First-principles data

Compound, Space group, Case, Method, Remark, Result, lab value
MgB₂Te₄, "I4/m, No. 87", -, LMBJ, -, mean electron effective mass 0.37 electron masses, -
SnPt₆Sr₂, "C2/m, No. 12", -, r²SCAN, -, density 13.53 g/cm³; mean distance to the nearest neighbour 2.751 Å; lattice constant a 9.908 Å; lattice constant b 5.746 Å; lattice constant c 6.496 Å; β of the conventional cell 103.6 °, -
CSe2, P42/mnm, at 2 GPa, mTASK, doubtful, mean electron effective mass 1.23 electron masses, -
Ga₂Zn₃CdAg₂S₈, "P1, No. 1", at 6 GPa, HSE, -, calculated smallest direct gap 2.932 eV, -
Mo₃Nb₂Ta, "P2/m, No. 10", -, GGA-PBEsol, -, volume 16.3 Å³ per atom, -
PtV₂Nb₂, "P2/m, No. 10", -, DFT-LDA, -, density of states within about 0.4 eV of the Fermi level 1.173 states/eV per atom, -
FeCo5Al2, I4/mmm, -, GGA-PBEsol, -, density 7.593 g/cm³; mean distance to the nearest neighbour 2.418 Å; lattice constant a 3.953 Å; lattice constant c 11.32 Å; mean distance from the Al site to its 8 nearest neighbours 2.457 Å, -
ZnMg₂BN₃, "P6₃/mmc, No. 194", -1.5% biaxial strain in the (0001) plane, GGA-PBEsol, -, volume 11.8 Å³ per atom, -
Cu₂GeS₂Te, "Imm2, No. 44", -, GW (G0W0@HSE06), -, calculated smallest direct gap 1.113 eV, -
silver antimony disulfide, "Pnma, No. 62", +1% biaxial strain in the (010) plane, DD-r2SCANH, -, calculated band gap 1.93 eV, unstrained AgSbS2 (phase not stated): band gap 1.72 eV
C₆H₁₁NO₂, "Pna2₁, No. 33", at 2 GPa, HSE06+D3, -, calculated smallest direct gap 6.541 eV; hole mass (harmonic mean over directions) 1.789 m_e, -
Al₆S₂OSe₆, "Imm2, No. 44", -, evGW@r2SCAN, -, calculated smallest direct gap 4.956 eV, -